Calculated properties

At the DFT-HSE06 level, Zr2GaN (space group R-3m) shows a lowest optical phonon at the zone centre (negative if imaginary) of 122.3 cm⁻¹.